Computed values

a-ZrSiO4, one Kr atom, at one cell's bottleneck, in a ring of 1 Zr, 6 Si and 7 O atoms, centred 1.67 Å from the nearest atom of the undisturbed glass, closest contact Kr to O 2.67 Å, at the transition state; r²SCAN+rVV10 (remark: a learned potential made the glass); krypton partial charge from Bader analysis 0.02 e; greatest distance moved by any atom of the glass 1.03 Å; energy cost of deforming the glass 1.22 eV
a-Ta2O5, one Kr atom, at one cell's bottleneck, in a ring of 6 Ta and 6 O atoms, centred 1.97 Å from the nearest atom of the undisturbed glass, closest contact Kr to O 2.75 Å, at the transition state; r²SCAN+rVV10 (remark: a learned potential made the glass; bonds of the glass change); krypton partial charge from Bader analysis 0.01 e; greatest distance moved by any atom of the glass 0.82 Å; energy cost of deforming the glass 1.04 eV
hydrogenated amorphous silicon, with 10% H (modelled as H12Si108), one Kr atom, at one cell's bottleneck, in a ring of 16 Si atoms, centred 1.36 Å from the nearest atom of the undisturbed glass, closest contact Kr to H 2.31 Å, at the transition state; r²SCAN+rVV10 (remark: a learned potential made the glass); krypton partial charge from Bader analysis -0.02 e; greatest distance moved by any atom of the glass 1.04 Å; energy cost of deforming the glass 1.42 eV